Simulation summary

Q: What does r2SCAN meta-GGA give for V$_{3}$WO$_{8}$ (C2/m, #12)?
A: The heat of formation is -2.59 eV/atom.

Task: estimate the PET-MAD-S 1.6 (machine-learned potential) result for Ga$_{2}$Nb$_{3}$ (P4/mbm, #127).
Answer: heat of formation -0.45 eV/atom

Task: estimate the DFT-LDA result for ZrAl$_{2}$SrO$_{6}$ (I$\bar{4}$2m, #121).
Answer: heat of formation -3.56 eV/atom

Q: What does r²SCAN+D3(BJ) give for ordered AlSe$_{0.875}$S$_{0.125}$ (Pm, #6)?
A: The heat of formation is -0.84 eV/atom.

Q: What does GGA-PBE give for GeZrO$_{4}$ (P$\bar{4}$m2, #115) (remark: doubtful: it includes the strain energy of another functional's geometry)?
A: The heat of formation is -2.27 eV/atom.

Q: What does SCAN give for CsHfF3 (Pm-3m) (remark: doubtful: it includes the strain energy of another functional's geometry)?
A: The heat of formation is -2.56 eV/atom.

Q: What does PET-OMat-S (machine-learned potential) give for FeVSb (F$\bar{4}$3m, #216)?
A: The heat of formation is -0.20 eV/atom.

Q: What does GGA-PBE give for KLaSn2O6 (Fm-3m)?
A: The heat of formation is -2.01 eV/atom.

Task: estimate the SCAN result for MoTa$_{4}$C$_{5}$ (R$\bar{3}$m, #166) (remark: doubtful: it includes the strain energy of another functional's geometry).
Answer: heat of formation -0.46 eV/atom

Task: estimate the revPBE result for InBN2 (P3m1).
Answer: heat of formation 0.18 eV/atom

Q: What does GGA-PBE give for In$_{2}$LiAgPt$_{4}$ (P4/mmm, #123)?
A: The heat of formation is -0.41 eV/atom.

Task: estimate the PBE+D3(BJ) result for ordered Na$_{0.5}$Li$_{0.5}$Cl (R$\bar{3}$m, #166).
Answer: heat of formation -1.99 eV/atom

Q: What does PBE+U give for Co1 Na3 Ni4 O8 (C2/m, #12)?
A: The heat of formation is -1.37 eV/atom.

Task: estimate the GGA-PBEsol result for CdZn$_{2}$CuO$_{4}$ (Pm, #6).
Answer: heat of formation -1.05 eV/atom

Task: estimate the PET-MAD-S 1.6 (machine-learned potential) result for ordered In$_{0.5}$Ga$_{0.5}$Te (P4/ncc, #130) (remark: doubtful: it includes the strain energy of another functional's geometry).
Answer: heat of formation -0.37 eV/atom

Task: estimate the WC result for NbTi5C2N2 (C2) (remark: doubtful: it includes the strain energy of another functional's geometry).
Answer: heat of formation -1.14 eV/atom